DFT results

| compound | system | method | remark | core-level Hf 4f7/2 binding energy (from the vacuum level of the adsorbate-free surface, calibrated to one measured line) [eV] |
|---|---|---|---|---|
| hydroxylated monoclinic HfO2(001) surface (7.6 bridging OH/nm²) | surface Hf atom (bonded to 6 O, and to Cl of the adsorbate; 1.1 Å below the adsorbate-free surface's top heavy atom) beside the adsorbed product of the step O-H* + AlMe2Cl → O-AlMeCl* + CH4, surface coverage 0.95 nm⁻² | PBEsol ΔSCF on r²SCAN+rVV10 geometries | its lab check passed, but had no case like this; its calibration, in a metal, may not carry over; the product may have lower forms; less sure for a transition metal in a compound | 21.04 |